Computed values

Formula & Symmetry & Theory & Result \\
\hline
Hf4Zn3Ga & Pmmm, #47 & DFT (r2SCAN) & resistivity × MFP, worst axis 25.2 ×10⁻¹⁶ Ω m² \\
CaPbCu2F8 & I-4 & hybrid DFT (HSE06) & maximum magnitude of the atomic-sphere moment μ(Cu) 0.82 μB \\